DFT results

| compound | theory | remark | segregation energy referenced to the identical defect in bulk MoSi2 (negative values favor segregation) [eV] |
|---|---|---|---|
| diffusion of the pair of substitutional Sb and a vacancy on Si sites along the (103)[010] symmetric tilt grain boundary in C11b MoSi2 | RPBE | not checked against measurements | -1.22 |